First-principles data

At the PBE+D3(BJ) level, 2H-SnS2 (space group P-3m1) (+0.8% biaxial strain in the (0001) plane) (remark: doubtful) shows an out-of-plane strain normal to (0001) of -0.871 %. Measurements on ZnGeN2 (phase not stated) find an electron mobility of 17 cm²/(V s) (298 K, Hall mobility, highest among MOCVD films on sapphire, unintentional n-type 2e18-2e19 cm-3) and an electron mobility of 17 cm²/(V s) (highest obtained, unintentionally n-type, defective film on sapphire). According to PBEsol on HSE06 bands + SOC, ZnGeN2 (space group R-3m) (remark: doubtful) has an electron mobility averaged over all directions at 300 K of 217.7 cm²/Vs, a basal-plane electron mobility at 300 K of 232.5 cm²/Vs, a c-axis component of the electron mobility tensor at 300 K of 188.3 cm²/Vs, an average in-plane electron mobility at 300 K (strain plane) of 232.5 cm²/Vs, an out-of-plane electron mobility at 300 K under in-plane strain of 188.3 cm²/Vs and a hole mobility at 300 K averaged over x, y and z of 65.32 cm²/Vs. According to PBE, Al2CaSi2 (space group P-3m1, no. 164) has an electronic density of states near the Fermi level (within about 0.2 eV) of 0.137 states/eV per atom. According to r2SCAN, Al2LaGe2 (space group P-3m1, no. 164) has a ρλ product along [001] of 74.84 10⁻¹⁶ Ω m². According to GW (G₀W₀@PBEsol), NbNaS2 (space group P6_3/mmc, no. 194) has a calculated VBM–CBM gap of 0.97 eV. According to PET-OMAD-S (machine-learned potential), AlGa3P4 (space group R3m, no. 160) (remark: without LO-TO splitting) has a highest-frequency Γ mode without LO–TO splitting of 439 cm⁻¹. According to PBEsol, Al2BP3 (space group P3m1, no. 156) (-1.6% (0001) biaxial strain) has a volume per atom of 17.0 Å3/atom. At the PBE level, NiHfGe (space group F-43m, no. 216) shows a hole effective mass m_h* harmonically averaged over directions of 0.519 mₑ, an isotropic shear modulus μ (Hill approximation) of 82.71 GPa, a Young's modulus E in the Hill approximation of 208.5 GPa, an elastic modulus C11 of 248.7 GPa and an elastic modulus C12 of 93.28 GPa.